DFT results

According to DFT-r2SCAN, Sn₃Si₂GeO₁₂ (space group P2) (remark: doubtful: the cell and its end members may not have kept one structure) has a mixing energy relative to SnSiO₄ and SnGeO₄ in the P2 structure of -6.401 meV/atom.
At the DFT-HSE06 level, As₂Se₃ (space group C2/m) shows a theoretical bandgap energy of 0.9 eV. As measured, As2Se3 (amorphous) has an optical gap of 1.8 eV (300 K, optical absorption).
According to DFT-PBE, the (0001) face of rhombohedral Sb (space group R3̄m) (14.7 Å thick layer) has an electron work function of 4.3 eV. Experimentally, Sb (A7, R-3m) has a work function of 4.56 eV (photoelectric).
According to DFT-PBEsol, Na₄MgAu (space group I422) has an average DOS within approximately ±0.4 eV of the Fermi level of 0.384 states/eV per atom.